Li4CrRhO6 (P1) was studied in r2SCAN+U, where its electron effective mass at 19° from [1−1−1] equals 5.0 m_0, its electron effective mass at 7° from [101] equals 13 m_0 and its electron effective mass at 16° from [01−1] equals 26 m_0.
LiYbNb2O6F (I-4m2) was studied in r2SCAN, where its number of 5d electrons per ytterbium atom in filled states equals 0.8, its EF-referenced center of mass of the occupied Yb 5d partial DOS equals -6.38 eV, its number of 4f electrons per ytterbium atom in filled states equals 13.7, its EF-referenced center of mass of the occupied Yb 4f partial DOS equals -0.44 eV, its number of 4d electrons per niobium atom in filled states equals 2.6 and its EF-referenced center of mass of the occupied Nb 4d partial DOS equals -6.65 eV.
Within r2SCAN+U shifted to the HSE06 gap, Fr2TlCrF6 (Fm-3m) is found to have a long-wavelength refractive index of 1.66, a clamped-ion dielectric permittivity ε(∞) of 2.74, a n(589 nm) of 1.67, a νd of 53, an absorption threshold for vertical transitions at α = 1 μm⁻¹ of 6.53 eV and a calculated onset–gap separation (E_onset − E_gap) of 1.02 eV.
Ba4SrHf5O15 (R-3m) was studied in r2SCAN, where its electron effective mass mn* (density of states) equals 1.3 m_0, its CB effective density of states at 300 K equals 3.7e+19 per cm³, its E_CB2 − E_CB1 equals 0.00 eV, its hole effective mass equals 2.2 m_0, its DOS effective mass m*_DOS (holes) equals 6.3 m_0 and its NV (300 K) equals 4e+20 per cm³.